{"formula": "near-interface N_O with added F in a-SiO2/a-InGaZnO4 (model 2)", "case": "1.5 Å into the a-InGaZnO4 from interface 1", "xc": "hybrid DFT (HSE06)", "remark": "one site in one model; includes a wider rearrangement of the stack; an unsure charge correction; this method missed its lab check", "thermodynamic charge-state transition energy (+3/+2) measured from the valence band top of amorphous InGaZnO4 [eV]": 1.04}
{"formula": "complex of one oxygen vacancy and 2 hydrogen atoms near the a-Al2O3/a-InGaZnO4 interface", "case": "1.2 Å into the a-Al2O3 from interface 1", "xc": "TASK", "remark": "one site in one model; one charge is only metastable; the passivant doesn't stay bonded at the defect; includes a wider rearrangement of the stack; its depth differs with its charge; the same calculation in HSE06 missed its lab check", "thermodynamic charge-state transition energy (+2/0) measured from the valence band top of amorphous InGaZnO4 [eV]": 3.20}